First-principles data

LaAl11 in I41/amd, interstitial H by DFT (r2SCAN) => binding energy of one added H atom -0.40 eV, volume that one added H atom takes up 3.2 Å³, change of the cell's net moment with one H atom added 0.00 μB
Heusler Ni2HfSn, H interstitial (H(i)) by DFT (r2SCAN) => binding energy of one added H atom -0.50 eV, volume that one added H atom takes up 3.5 Å³, change of the cell's net moment with one H atom added 0.00 μB
MgHf3N4 in Pm-3m, No. 221, H interstitial (H(i)) by DFT-PBEsol => binding energy of one added H atom -1.63 eV, volume that one added H atom takes up 3.2 Å³, change of the cell's net moment with one H atom added 0.00 μB
Pt3Ge4 in R-3m, No. 166, H interstitial (H(i)) by DFT (r2SCAN) => binding energy of one added H atom -0.66 eV, volume that one added H atom takes up 11.7 Å³, change of the cell's net moment with one H atom added 0.00 μB
HfZr2C2 in C2/c, No. 15, H interstitial (H(i)) by DFT (r2SCAN) => binding energy of one added H atom 0.90 eV, volume that one added H atom takes up -0.2 Å³, change of the cell's net moment with one H atom added 0.00 μB
SrLaPt in Pmmn, interstitial H by DFT (r2SCAN) (remark: in a cell of 12 atoms) => binding energy of one added H atom 0.57 eV, volume that one added H atom takes up -6.7 Å³
MgRuO4 in P2/c, No. 13, H interstitial (H(i)) by DFT (r2SCAN) => binding energy of one added H atom 1.57 eV, volume that one added H atom takes up 1.8 Å³, change of the cell's net moment with one H atom added 1 μB
Hf3Zn3N in Fd-3m, No. 227, H interstitial (H(i)) by DFT (r2SCAN) => binding energy of one added H atom 0.49 eV, volume that one added H atom takes up 0.3 Å³, change of the cell's net moment with one H atom added 0.00 μB
Y4Si3 in I-43d, interstitial H by DFT (r2SCAN) => binding energy of one added H atom -0.02 eV, volume that one added H atom takes up 2.4 Å³, change of the cell's net moment with one H atom added 0.00 μB
SrPr4Sn15 in P4/mmm, No. 123, H interstitial (H(i)) by DFT (r2SCAN) (remark: 4f moments left out) => binding energy of one added H atom -0.64 eV, volume that one added H atom takes up 22.1 Å³, change of the cell's net moment with one H atom added 0.00 μB
Hf3Ge in P42/n, No. 86, H interstitial (H(i)) by DFT (r2SCAN) => binding energy of one added H atom 0.92 eV, volume that one added H atom takes up 1.7 Å³, change of the cell's net moment with one H atom added 0.00 μB
TiRh18Zn10B8 in P4/mbm, interstitial H by DFT (r2SCAN) => binding energy of one added H atom -0.25 eV, volume that one added H atom takes up 4.1 Å³, change of the cell's net moment with one H atom added 0.00 μB
Ni25Si9 in P-3, No. 147, H interstitial (H(i)) by DFT (r2SCAN) => binding energy of one added H atom -0.08 eV, volume that one added H atom takes up 1.8 Å³, change of the cell's net moment with one H atom added 0.00 μB
Ba2CuSi in R3m, No. 160, H interstitial (H(i)) by DFT (r2SCAN) => binding energy of one added H atom 0.67 eV, volume that one added H atom takes up -46.1 Å³, change of the cell's net moment with one H atom added 6.07 μB
ZnHfN2 in P3m1, No. 156, H interstitial (H(i)) by DFT (r2SCAN) (remark: may include the filling of a band) => binding energy of one added H atom -1.72 eV
C15b Laves phase MgCu4Sn, H interstitial (H(i)) by DFT (r2SCAN) => binding energy of one added H atom -0.48 eV, volume that one added H atom takes up 4.2 Å³, change of the cell's net moment with one H atom added 0.00 μB
Y3IrO in Cmcm, interstitial H by DFT (r2SCAN) => binding energy of one added H atom 0.87 eV, volume that one added H atom takes up 2.3 Å³, change of the cell's net moment with one H atom added 0.00 μB
TmCu4Be in R3m, No. 160, H interstitial (H(i)) by DFT (r2SCAN) (remark: 4f moments left out) => binding energy of one added H atom 0.04 eV, volume that one added H atom takes up 2.2 Å³, change of the cell's net moment with one H atom added 0.00 μB
NdNi4Al in Cmmm, No. 65, H interstitial (H(i)) by DFT (r2SCAN) (remark: 4f moments left out) => binding energy of one added H atom 0.27 eV, volume that one added H atom takes up 3.1 Å³, change of the cell's net moment with one H atom added 0.00 μB
HfZr3N in Pmn21, No. 31, H interstitial (H(i)) by DFT (r2SCAN) => binding energy of one added H atom 0.93 eV, volume that one added H atom takes up 1.3 Å³, change of the cell's net moment with one H atom added 0.00 μB
Hf2AlN MAX phase, H interstitial (H(i)) by DFT (r2SCAN) => binding energy of one added H atom 0.15 eV, volume that one added H atom takes up -0.1 Å³, change of the cell's net moment with one H atom added 0.00 μB
Mg5Ga2 in Ibam, No. 72, H interstitial (H(i)) by DFT (r2SCAN) (remark: in a cell of 14 atoms) => binding energy of one added H atom -0.36 eV, volume that one added H atom takes up 4.0 Å³
Pt5Ge in C2/m, No. 12, H interstitial (H(i)) by DFT (r2SCAN) => binding energy of one added H atom -0.31 eV, volume that one added H atom takes up 4.3 Å³, change of the cell's net moment with one H atom added 0.00 μB
HoNiIn4 in Cmcm, No. 63, H interstitial (H(i)) by DFT (r2SCAN) (remark: 4f moments left out) => binding energy of one added H atom -0.29 eV, volume that one added H atom takes up 4.2 Å³, change of the cell's net moment with one H atom added 0.00 μB